First-principles data

When NaZnHCl2 in Pmmm is calculated with DFT (PBEsol), the conduction-band effective mass is 0.76 m₀.
When GaAl4Sb5 in Cm (+2.4% biaxial strain in the (100) plane) is calculated with DFT-LDA, the conduction-band effective mass is 0.04 m₀.
When BaSrTi2O6 in P4mm is calculated with DFT (PBEsol), the conduction-band effective mass is 0.58 m₀.
When CsKAgSbCl6 in P4/nmm is calculated with DFT (PBEsol), the conduction-band effective mass is 0.35 m₀.
When Al4PAsSb2 in P1 is calculated with DFT (PBE), the conduction-band effective mass is 0.15 m₀.
When SrPbTi2O6 in P4/mmm (-2% uniaxial strain along [001]) is calculated with WC (remark: doubtful), the conduction-band effective mass is 0.61 m₀.
When SnZn3O4 in Cm is calculated with DFT (PBEsol), the conduction-band effective mass is 0.61 m₀.
We ran DFT (PBE) on BaSr2P2O8 in R-3m (+1.5% biaxial strain in the (0001) plane) and found that its conduction-band effective mass is 0.43 m₀.
When Li3Sb in Fm-3m (-2.4% biaxial strain in the (111) plane) is calculated with GLLB-SC, the conduction-band effective mass is 0.36 m₀.
We ran DFT (PBE) on SrPbZr2O6 in Pmm2 (remark: doubtful) and found that its conduction-band effective mass is 1.24 m₀.
When α-rhombohedral B (-0.8% biaxial strain in the (10-10) plane) is calculated with r2SCAN meta-GGA, the conduction-band effective mass is 0.65 m₀. Measurements on unstrained B (β-rhombohedral, R-3m) find an electron mass of 4.5 m_e.
When Y2GeSiO7 in Cm is calculated with WC, the conduction-band effective mass is 0.48 m₀.
We ran DFT (PBEsol) on Cs2SiF6 in Fm-3m and found that its conduction-band effective mass is 0.50 m₀.
When CsCuF2 in R-3m is calculated with r2SCAN+D3(BJ), the conduction-band effective mass is 0.52 m₀.
When thenardite (Na2SO4) (+1.5% biaxial strain in the (001) plane) is calculated with r2SCAN meta-GGA, the conduction-band effective mass is 0.53 m₀.
We ran DFT-LDA on Ge4SSe2Te in Pm (remark: doubtful) and found that its conduction-band effective mass is 0.22 m₀.
When Lu2GaScO6 in P-6m2 (+4.5% uniaxial strain along [1-100]) is calculated with DFT-LDA, the conduction-band effective mass is 0.89 m₀.
When MgZn2S2Se in P3m1 is calculated with mBJ, the conduction-band effective mass is 0.26 m₀.
We ran DFT (PBE) on Pb2ZrSnO6 in P4mm (-3.6% uniaxial strain along [001], other dimensions held) and found that its conduction-band effective mass is 0.32 m₀.
We ran r2SCAN+rVV10 on MnO2 in P42nm and found that its conduction-band effective mass is 1.24 m₀.
We ran DFT (PBEsol) on ScGaSi2O7 in C2 and found that its conduction-band effective mass is 0.57 m₀.
We ran DFT (PBEsol) on CaZnTi2O6 in P4/mmm and found that its conduction-band effective mass is 0.39 m₀.
We ran revPBE on MgZnSc4O8 in F-43m and found that its conduction-band effective mass is 0.62 m₀.
When LiAgGa2S4 in I-42m (+2.4% biaxial strain in the (001) plane, other dimensions held) is calculated with DFT (PBEsol) (remark: doubtful: the differences between the cells may be largely numerical noise or rounding), the conduction-band effective mass is 0.22 m₀.